Formula & Case & Functional & Remark & Result \\
\hline
clean Cu(111) surface & reaction EtOH → OEt* + H* (by O-H scission; EtOH = ethanol), 0.88 nm² supercell & r2SCAN+rVV10 & this method missed its lab check on barriers & transition-state energy relative to the adsorbed state 1.13 eV; transition-state level, with the zero of energy at the separated reactants 0.48 eV \\
GaF3(01-12) at its fivefold site & reaction Ga* + 3 F* + 2 Sn(acac)2(g) → Ga vacancy + GaF(acac)2(g) + 2 SnF(acac)(g) at a top Ga atom (originally bonded to 5 F), 2.01 nm² cell & rev-vdW-DF2//r2SCAN+rVV10 & r2SCAN+rVV10 missed its lab check on which materials etch & net reaction energy per atom removed 2.37 eV \\
gas-phase dissociative electron attachment e⁻ + HfCp2(OH)2 → HfCp(OH)2⁻ + Cp & - & ωB97M-V//ωB97X-D3(BJ) & not checked against measurements & reaction threshold energy from thermochemistry at 0 K 3.68 eV \\
unsupported (010) nanosheet comprising 7 cationic layers of orthorhombic Pca21-HfO$_2$ & polar axis along c, clean surfaces & HSE06 on r2SCAN+rVV10 geometries & not checked against measurements; the k-mesh can miss a band edge & ionization energy (IE) on the side with the higher vacuum energy 8.16 eV; ionization potential (IP) at the face with the lower vacuum level 7.92 eV; electron affinity (E$_{vac}$ − E$_C$), higher-E$_{vac}$ face 2.76 eV; electron affinity (E$_{vac}$ − E$_C$), lower-E$_{vac}$ surface 2.52 eV; calculated bandgap (counting any surface states) 5.4 eV \\